With DFT (PBEsol), we obtain for intermetallic Ca4Mn3Zn (space group Pmm2, orthorhombic) a volume per atom of 25.0 Å3/atom.

With DFT-LDA, we obtain for rocksalt yttrium mononitride a VRH shear modulus G of 133.8 GPa, a Young's modulus (Voigt–Reuss–Hill average) of 321.2 GPa, a C11 of 367.8 GPa, a C12 of 84.31 GPa, a C44 of 128.7 GPa and a Poisson's ratio (Voigt–Reuss–Hill average) of 0.201.

Calculations on the barium molybdenum oxide Ba3MoO6 (space group C2/m, monoclinic) with r2SCAN0 yield a theoretical direct gap Eg,dir of 4.750 eV and a median optical transition energy E_med of 9.651 eV.

With r2SCAN meta-GGA, we obtain for InF3 (indium(III) fluoride) (space group R-3c, rhombohedral) (-1% biaxial strain in the (0001) plane) (remark: doubtful: the pseudopotential, basis or grid may have caused an error) an a-axis lattice constant of 5.194 Å, a unit-cell parameter c of 14.81 Å and a mass per unit volume of 4.949 g/cc. Experimentally, unstrained InF3 (VF3 type, R-3c) has a = 5.419, c = 14.43 Å. Experimentally, unstrained InF3 (hexagonal, R-3c) has a density of 4.39 g/cm³ (298 K).

With PBEsol+D3, we obtain for N (nitrogen) (space group C2221, orthorhombic) a volume per atom of 18.0 Å3/atom.

With v2-sregTM, we obtain for Pt7Ge (space group Fm-3m) a density of electronic states g(E) within roughly 0.2 eV on either side of the Fermi level of 1.089 states/eV per atom.

Calculations on the lithium magnesium cobalt oxide Li9Mg2CoO3 (space group P-3m1, trigonal) with HSE06 hybrid DFT yield a magnetic moment per atom of 0.08 μB per atom.

Calculations on hcp tin (space group P63/mmc, hexagonal) with r2SCAN meta-GGA yield a B0 of 51 GPa. In the lab, Sn (I41/amd) shows a bulk modulus of 54.2 GPa (isothermal).

With HSEsol, we obtain for the lead tin magnesium selenide PbSnMgSe3 (space group I4mm, tetragonal) a theoretical energy band gap of 0.68 eV.

Calculations on the sodium silver thallium fluoride Na2AgTlF6 (space group R3, rhombohedral) (at 2.5 GPa) with SG4 yield a theoretical energy band gap of 1.11 eV.

With TM, we obtain for the molybdenum palladium telluride MoPd5Te (space group P4/mmm, tetragonal) (remark: doubtful: it includes the strain energy of another functional's geometry) a heat of formation of -0.05 eV atom⁻¹.

With r2SCAN meta-GGA, we obtain for Ga3Al3P2Sb4 (space group Cm, monoclinic) a directional harmonic mean hole mass ⟨1/mh*⟩⁻¹ of 0.175 m₀.